Calculated properties

Compound; System; Method; Remark; Size of the quadrupole coupling C_Q of ¹⁷O (mean over the 3 sites where it's bonded to 1 In, 1 Ga and 1 Zn) [MHz]; Mean magnitude of the ¹⁷O quadrupolar coupling constant C_Q over the 3 sites coordinated by 1 In and 1 Zn [MHz]; Mean magnitude of the ¹⁷O quadrupolar coupling constant C_Q over the 4 sites coordinated by 1 In and 2 Zn [MHz]
a-InGaZnO4 obtained at a quenching rate of 3 K ps⁻¹; hydroxyl's O at interstitial H (charge +1); LAK on r2SCAN geometries; "such values missed their lab check; a learned potential made the glass; some sites include a lasting rearrangement of the glass"; 5.69; 5.52; 5.09